Calculated properties

At the r²SCAN with HSE06 band edges level, substitutional palladium on the boron site in cubic boron nitride (F-43m) shows a highest stable charge state of 2 e. At the rev-vdW-DF2 with spin-orbit coupling level, monolayer GaS supported by a polar CuGaP2Se6 monolayer (√3×√3 GaS on the Cu-free side of the 1×1 polar layer, rotated 30°, polar layer strained to match and polarized away from the interface) (remark: not checked against measurements) shows a calculated electronic band gap of 0.79 eV. At the PBEsol ΔSCF on r²SCAN geometries level, Se on P's site next to interstitial H in zinc-blende InP (F-43m) (charge 0, atom: P with 4 In at 2.53 to 2.57 Å, 3.1 Å from the defect) (remark: such values missed their lab check, which had only other elements; one k-point can split like atoms by about 0.3 eV) shows a P 2p binding energy shift with respect to the pristine bulk of -0.14 eV. At the binary-encounter-Bethe (BEB) theory on G0W0 levels//ωB97X-D3(BJ) level, gaseous GeCl2(PMe3) (name: dichloro(trimethylphosphine)germanium) (remark: not checked against measurements) shows a 70 eV total electron ionisation (EI) cross-section of 24.6 Å², a 100 eV total electron ionisation (EI) cross-section of 23.2 Å², a 200 eV total electron ionisation (EI) cross-section of 17.5 Å², a 500 eV total electron ionisation (EI) cross-section of 9.91 Å² and a 1000 eV total electron ionisation (EI) cross-section of 5.91 Å². According to PBEsol on HSE06 geometries, Rh on Mg's site in MgO (Fm-3m) (charge -1, spin 1, about Oh symmetry, nucleus: Mg with 6 O at 1.97 to 2.12 Å, 4.25 Å from the atom with the most spin, mean of 6 alike) (remark: the isotropic part lacks core polarization) has an isotropic part of the ²⁵Mg hyperfine tensor of -2.83 MHz and an anisotropic ²⁵Mg hyperfine coupling constant b (A∥ = a + 2b) of -0.22 MHz. At the PBE0-D3(BJ) on r²SCAN+rVV10 geometries level, the reaction Si-O + HCl → Si-Cl + H-O of one molecule with one Si-O bond in SiO2 (amorphous, densified) (site selected as typical, Si–O distance 1.63 Å, first shell of 4 O for the attacked Si and 2 Si for the leaving O, Si–O–Si = 124°) (remark: the same calculation in r2SCAN+rVV10 missed its lab check on reaction energies; the glass is a bond-switching model; the attacked bond doesn't fully break) shows an energy change on reaction, starting from the free gas and the gas-free glass (negative when favoured) of 1.81 eV. At the RPBE at r²SCAN's lattice level, a defect pair of substitutional silicon on the lanthanum site and an oxygen monovacancy in A-type lanthanum oxide (charge +3, at a 4-fold site of O, 6-fold site of O and a 4-fold site of O, C1 symmetry, local vibrational mode: the highest of 4) (remark: its lab check passed, but had no case like this) shows a mode frequency (harmonic) of 821 cm-1. At the r²SCAN ΔSCF level, a Ga atom (neighbours O at 1.93, 2.01, 2.05, 2.09 and 2.28 Å; H at 1.54 Å; nearest metal Ga at 3.02 Å; 1.54 Å from the defect) at interstitial H (charge -1; as H on metal; nearest metals Ga at 1.5 Å, Ga at 2.5 Å, Ga at 2.7 Å, In at 2.9 Å and In at 3.2 Å) in amorphous mixed oxide of indium, gallium and zinc in the atomic proportions 2:3:1 (remark: not checked against measurements; a learned potential made the glass; usually not the lowest form at this charge; without the cell's charged background, about 0.2 eV higher per unit of positive charge) shows a XPS chemical shift ΔEb of the Ga 2p level relative to its mean in the defect-free film of -0.85 eV. According to harmonic transition-state theory on rev-vdW-DF2, the reaction Ru(C6H6)(chd)* → Ru(cyclo[CH2CHCHCHCHCH])(C6H6)* + H* on Ru(10-15) precovered with 5.9 CO per nm² (1.69 nm² cell, chd: 1,3-cyclohexadiene) (remark: this method missed its lab check on clean surfaces' barriers; any barrier to entering the layer is left out; may be too fast, as any rise to the separated fragments isn't counted) has a log10(reaction probability per collision from the gas) at 300 °C, site blocking by the layer ignored of 0.0. At the LC-ωPBE-D3(BJ)/SMD//B3LYP-D4 level, Cd-Te bond breaking by HCl(aq) in CdTe modeled as a Cd(OH)(H2O)2-TeH cluster (3 more waters included explicitly, 1 mol dm⁻³ etchant with its components already associated, metal first takes up the new ligand) (remark: this method missed its lab check; the metal has fewer neighbors than in many solids, so may react far more easily than its film; the metal may hold too few waters; ωB97M-V's barriers on metals are below measured ones) shows a largest free energy barrier at 25 °C measured from the reactants or any preceding minimum of 56.2 kJ/mol and a log10 of the Eyring rate constant per bond (s⁻¹) at 25 °C and 1 M preassociated etchant of 2.9. At the HSE level, a defect pair of substitutional silicon on the aluminum site and substitutional zirconium on the aluminum site in aluminum nitride (charge 0, spin 1, about C1 symmetry, nucleus: Al with 4 N at 1.84 to 1.90 Å, 3.22 Å from the atom with the most spin) (remark: the isotropic part lacks core polarization) shows a smallest-magnitude principal value of the ²⁷Al hyperfine tensor of 10.1 MHz, an intermediate-magnitude principal value of the ²⁷Al hyperfine tensor of 10.9 MHz and a ²⁷Al principal hyperfine constant Aii (largest in magnitude) of 12.8 MHz. At the HSE level, a silver interstitial in rutile germanium dioxide (P42/mnm) shows a distance between Ag and its nearest neighbor O in the +3 charge state of 1.86 Å, a distance between Ag and its nearest neighbor O in the +2 charge state of 1.95 Å and a distance between Ag and its nearest neighbor O in the +1 charge state of 2.10 Å. According to r²SCAN, an O atom (bonded to 4 Zn; 3.35 Å from the defect) at an O vacancy (charge 0; the missing O was bonded to 1 In and 2 Zn; nearest metals Zn at 1.6 Å, Zn at 1.6 Å, In at 1.9 Å, Zn at 3.3 Å and Zn at 3.4 Å) in non-crystalline In-Zn oxide of metal composition In:Zn = 1:2 (remark: such values missed their lab check; a learned potential made the glass) has a NQCC C_Q for ¹⁷O of 4.22 MHz and a quadrupolar asymmetry parameter ηQ of 0.63. According to B3LYP-D4/C-PCM, the second transition state in the aqueous cleavage of the Sc-N bond of ScCl2(H2O)-NHSc(OH)2(H2O) (a cluster model of ScN) by H2O2 (keeping its O-O bond) (3 further explicit waters, etchant at 1 mol/L, a path on which the metal first binds the new group; at this point: H transfer) has a r(Sc–N_leaving) of 2.180 Å and a magnitude of the imaginary frequency ν‡ of 546 cm-1. According to rev-vdW-DF2, an ordered monolayer of the phosphonic acid C10H6F17O3P (R-PO(OH)2 → RPO3* + H2, R = 1H,1H,2H,2H-perfluorodecyl) on clean silver (111) surface (surface density 2.78 molecules per nm², 1 in each cell) has a total number of gauche linkages in the tails of 0 per cell, a mean number of surface anchoring bonds of 5 per molecule and a bond length ⟨r(O_mol–Ag_surf)⟩ of 2.34 Å. According to HSE06 ΔSCF on r²SCAN geometries, an In atom (with a share of the trapped electrons; neighbours O at 2.15, 2.31 and 2.47 Å; nearest metal In at 2.91 Å; 2.2 Å from the defect) at an O vacancy holding one H (charge -1; as H on metal; the missing O was bonded to 4 In; nearest metals In at 2.0 Å, In at 2.2 Å, In at 2.3 Å, In at 2.4 Å and Zn at 3.3 Å) in non-crystalline In-Zn oxide of metal composition In:Zn = 5:1 (remark: not checked against measurements; a learned potential made the glass; it may ionize in a larger cell; metals trap two of the electrons, and in HSE06 such forms are almost never as stable as charge +1; without the cell's charged background, about 0.2 eV higher per unit of positive charge) has a XPS chemical shift ΔEb of the In 3d level relative to its mean in the defect-free film of -0.35 eV.